[HSE06 on r²SCAN geometries] reduced-density amorphous InGaZnO4 (ρ = 5.24 g cm⁻³), In atom (neighbours O at 2.05, 2.09, 2.13 and 2.29 Å; nearest metal Zn at 3.07 Å; 3.71 Å from the defect) with the most spin in its sphere at an O vacancy holding one H (charge 0; as H on metal; the missing O was bonded to 1 In, 1 Ga and 1 Zn; nearest metals Zn at 1.9 Å, In at 2.3 Å, Ga at 3.2 Å, In at 3.7 Å and In at 3.8 Å) (remark: not checked against measurements; a learned potential made the glass; it may ionize in a larger cell; this method's Ga and In couplings were 30 to 70% too small in two measured radicals; the isotropic part lacks core polarization; this form is never the stable one in HSE06): A_iso(¹¹⁵In) = 3530 MHz, principal ¹¹⁵In hyperfine coupling constant of least magnitude = 3500 MHz, principal value of A(¹¹⁵In) with the second-largest magnitude = 3503 MHz, ¹¹⁵In A-tensor principal value (largest by absolute value) = 3588 MHz